Simulation summary

With HSE06, we obtain for Ca-site Pb (site 2 of 2) in tricalcium divanadate (Ca₃V₂O₈) [C2/m] (1 in 12) a lattice constant a of 10.01 Å, a lattice constant b of 5.536 Å, a lattice constant c of 6.792 Å, a mean distance from the doped site to its 6 nearest neighbours of 2.570 Å and a change in volume per atom of 1.209 %.
Calculations on Cu-site Ag in Mg₅CuO₆ [C2/m] (1 in 4) with MVS yield a largest spin moment on one atom of 0.671 μB.
Calculations on TaNb₅W [Cm] with PET-OMAD-S (machine-learned potential) yield a shear modulus (Hill average) of 31.54 GPa, a Young's modulus (Hill average) of 88.98 GPa, a highest zone-centre vibration of the computed cell of 209.8 cm⁻¹, an energy of mixing from Ta6W and Nb6W in the C2/m structure of 4.019 meV/atom, a Poisson's ratio (Hill average) of 0.411 and a longitudinal speed of sound in a polycrystal of 4.274 km/s.
Calculations on Si substituting for C (4-fold site) in CaC2-III [C2/m] (1 in 48) with MACE-MPA-0 (machine-learned potential) yield a substitution energy of 2.44 eV.
With HSEsol, we obtain for the Ag₂TeI₄ (101) surface [I4/m] (11.0 Å film) (remark: doubtful: it includes the strain energy of another functional's geometry) a surface energy of 0.07 J/m2.
Calculations on the VW₂Ge₃Si₃ (110) surface [I4mm] (9.1 Å film) with r2SCAN yield a density of states within about 0.2 eV of the Fermi level of 0.611 states/eV per atom.
Calculations on Pt-site Ag in PtPd₂Ni₉ [P4/mmm] (1 in 4) with r2SCAN+rVV10 (remark: doubtful: it includes the strain energy of another functional's geometry) yield a substitution energy of 1.31 eV.
With rVV10, we obtain for the neutral W self-interstitial in ordered VW₀.₅Mo₀.₅S₄ [P6̄m2] (36-atom cell, from the pure elements) a formation energy of 1.56 eV.
With PBEsol, we obtain for a neutral Co antisite on the Si site in GdCo₂Si₂ [I4/mmm] (40-atom cell) a mean outward shift of the defect site's first shell of neighbours of -0.042 Å and a largest shift of a host atom of 0.055 Å.
With r2SCAN, we obtain for Cr-site Mn in barium chromate(V) (Ba₃Cr₂O₈) [R3̄m] (1 in 4) a density of states within about 0.4 eV of the Fermi level of 0.303 states/eV per atom, a spin polarisation near the Fermi level of 99.99 %, a net spin moment of the cell of 5 μB and a largest spin moment on one atom of 1.672 μB.
Calculations on the BiAsSe (110) surface [Pnma] (3.5 Å film) with PBEsol yield an electron affinity of 4.48 eV.
Calculations on ordered In₀.₅Al₀.₂₅Ga₀.₂₅Se [Pm] with AM05 yield a hole mass (harmonic mean over directions) of 0.435 m_e and an energy of mixing from InGaSe2 and InAlSe2 in the Pmn21 structure of 1.784 meV/atom.